First-principles data

Ag3PbZn2O6(010) in C2/m, no. 12 by r²SCAN → work function Φ 5.90 eV
Pd7Bi8(10-10) in P-3m1, no. 164 by r2SCAN+rVV10 → work function Φ 4.32 eV
BaW24Al4B24As2(001) in P-42m, no. 111 by r²SCAN → work function Φ 1.16 eV
Sc4Ag3Ga in P4/mmm, (101) surface by r²SCAN → work function Φ 3.23 eV